Computed values

We ran transition-state theory on PBEsol on a single Mn adatom on graphene (remark: the same calculation in r2SCAN+rVV10 missed its lab check on barriers; the prefactor is assumed, and may be tenfold off) and found that its hopping rate per path in the easiest direction at 25 °C is 6e+10 s⁻¹ and its hopping rate per path in the easiest direction at 100 °C is 1.9e+11 s⁻¹.
We ran optB88-vdW//rev-vdW-DF2 on O₂* dissociation to 2 O* on acac/Ir(111) at 1.9 acac/nm² (1.61 nm² cell, acac: acetylacetonate) (remark: the same calculation in rev-vdW-DF2 missed its lab check on clean surfaces' barriers; an adsorbed state may be short-lived; the barrier may be too high, as the path starts above the reactants' lowest state) and found that its barrier height from the adsorbed reactant to the transition state is 0.30 eV.
We ran transition-state theory with Eckart tunneling on CCSD(T)//ωB97X-D3(BJ) on the addition channel of the gas-phase MoOF₄ + HI reaction leading to Mo(OH)F₄I (remark: not checked against measurements; may be far slower at low pressure; its basis overbinds saddles with such heavy atoms, so the barrier is probably too low) and found that its log₁₀ of the rate coefficient in cm³ molecule⁻¹ s⁻¹ at 100 °C in the high-pressure limit is -30.1, its log₁₀ of the rate coefficient in cm³ molecule⁻¹ s⁻¹ at 200 °C in the high-pressure limit is -26.6, its log₁₀ of the rate coefficient in cm³ molecule⁻¹ s⁻¹ at 300 °C in the high-pressure limit is -24.2 and its log₁₀ of the rate coefficient in cm³ molecule⁻¹ s⁻¹ at 400 °C in the high-pressure limit is -22.5.
When the gas-phase reaction MoO2Br2 + Si(OH)(OSiH3)3 → MoO2(OSi(OSiH3)3)Br + HBr (second reactant: a molecular model of a lone silanol; surface modeled: silica) is calculated with transition-state theory with Eckart tunneling on ωB97M-V//ωB97X-D3(BJ) (remark: not checked against measurements), the log₁₀ of the rate coefficient in cm³ molecule⁻¹ s⁻¹ at 100 °C in the high-pressure limit is -22.1, the log₁₀ of the rate coefficient in cm³ molecule⁻¹ s⁻¹ at 200 °C in the high-pressure limit is -21.1, the log₁₀ of the rate coefficient in cm³ molecule⁻¹ s⁻¹ at 300 °C in the high-pressure limit is -20.4 and the log₁₀ of the rate coefficient in cm³ molecule⁻¹ s⁻¹ at 400 °C in the high-pressure limit is -19.9.
When a pair of neutral N atoms in vacuum (lowest state found, referenced to the free atoms) is calculated with scalar-relativistic PBE0 (remark: not checked against measurements), the V(r = 0.05 Å) is 10183.0 eV, the V(r = 0.07 Å) is 6525.8 eV, the V(r = 0.1 Å) is 3923.2 eV, the V(r = 0.125 Å) is 2769.4 eV, the V(r = 0.15 Å) is 2035.3 eV and the V(r = 0.2 Å) is 1193.3 eV.
We ran RPBE on the Σ9 (552)/(-1-12)[1-10] asymmetric tilt grain boundary in CsCl-type RuAl (remark: not checked against measurements) and found that its work of separation into two free surfaces is 3.22 J m-2.
When an individual W atom on the (110) surface of Mo (no chemical reaction with the support) is calculated with r2SCAN+rVV10 (remark: this method missed its lab check), the E_b = E_slab + E_atom − E_slab+atom is 6.50 eV.
We ran optB88-vdW//r2SCAN+rVV10 on an inhibitor layer of 1,2-ethanedithiol (bound by ethanedithiol → C2H5S2* + ½ H2) on clean TiN(100) surface (1.78 nm² supercell) (remark: r2SCAN+rVV10 missed its lab check on layers' densities and losses) and found that its reaction energy per additional molecule on increasing the coverage from 0 to 0.6 nm⁻² is -1.90 eV, its reaction energy per additional molecule on increasing the coverage from 0.6 to 1.1 nm⁻² is -2.10 eV, its reaction energy per additional molecule on increasing the coverage from 1.1 to 1.7 nm⁻² is -1.98 eV, its reaction energy per additional molecule on increasing the coverage from 1.7 to 2.2 nm⁻² is -2.16 eV, its reaction energy per additional molecule on increasing the coverage from 2.2 to 2.8 nm⁻² is -2.12 eV and its reaction energy per additional molecule on increasing the coverage from 2.8 to 3.4 nm⁻² is -1.62 eV.
When the complex formed by a missing Al atom and Hf replacing Al (VAl–HfAl) in AlN (most favourable atomic arrangement for each defect charge) is calculated with DD-r2SCAN (remark: not checked against measurements), the minimum eigenvalue of the elastic dipole tensor P(q = -2), electron chemical potential at the VBM (positive for a defect that expands the host) is -12.4 eV, the elastic dipole P_mid (intermediate eigenvalue, positive for outward expansion of the crystal), charge -2, E_F = VBM is 28.5 eV and the highest principal component of the elastic dipole tensor, P_max (charge state -2, Fermi level at the valence band maximum, positive for expansion of the host) is 31.6 eV.
We ran optB88-vdW//rev-vdW-DF2 on breakdown of CNH already adsorbed on Hf/N-terminated HfN(100) into NH* and adsorbed C (remark: the same calculation in rev-vdW-DF2 missed its lab check; the program warned about an electronic state; the barrier may be too low, as DFT didn't follow the whole path) and found that its barrier height from the adsorbed reactant to the transition state is 1.32 eV.
When the reaction CH₃NH₂* → CH₃* + NH₂* on Si-terminated IrSi(011) (axes b < a < c) is calculated with optB88-vdW//rev-vdW-DF2 (remark: the same calculation in rev-vdW-DF2 missed its lab check), the barrier height from the adsorbed reactant to the transition state is 1.81 eV and the saddle-point energy with respect to the gaseous reactant is 0.28 eV.
We ran RPBE at r2SCAN's lattice on interstitial O next to interstitial O in monoclinic HfO2 (P21/c) (charge -2, C1 symmetry, local vibrational mode: the only one, mainly a stretch of O-O) (remark: its lab check passed, but had no case like this) and found that its harm. freq. is 911 cm^-1.
We ran PBE0-D3(BJ)//ωB97X-D3(BJ) on an intermediate of the gas-phase reaction Al(CH3CH(CH3)O)(CH3)2 + Si(NH2)4 → Al(CH3)2(NH2) + Si(NH2)3(OCH(CH3)2) (singlet, with both the old and the new bonds; second reactant: a molecular model of an amino group; surface modeled: silicon nitride) (remark: not checked against measurements) and found that its enthalpy relative to the separated reactants at 298 K is -87.1 kJ mol⁻¹.
We ran harmonic transition-state theory on optB88-vdW//rev-vdW-DF2 on the step Si₂H₆* + Br* → SiH₃SiH₂* + HBr* on TaSi₂(101̄2) with Si termination (remark: the same calculation in rev-vdW-DF2 missed its lab check on barriers; an adsorbate has partly split) and found that its lg(k_f/s⁻¹) at 200 °C, site-normalised, unit coverages is 0.3, its lg(k_f/s⁻¹) at 300 °C, site-normalised, unit coverages is 2.7 and its lg(k_f/s⁻¹) at 400 °C, site-normalised, unit coverages is 4.3.
We ran LDA on rutile TiO₂ with 1 Ti replaced by Mg and 1 oxygen vacancy in a supercell of 8 formula units (lowest-energy configuration found, (101) film coherently strained to IrO₂, space group P1, ideal rutile axes) (remark: not checked against measurements; for one orientation of the dopants; the cell is polar, so this may be a frozen ferroelectric's response; undoped rutile TiO2 comes out much too soft; includes local shifts around the defects) and found that its ionic polarisation using formal charges is 15.2 μC cm⁻².
When the gas-phase dissociative electron attachment e⁻ + GeFBr3 → GeFBr2 + Br⁻ is calculated with B2GP-PLYP-D3(BJ)//ωB97X-D3(BJ) (remark: not checked against measurements), the thermochemical threshold E_th(0 K) is -0.06 eV.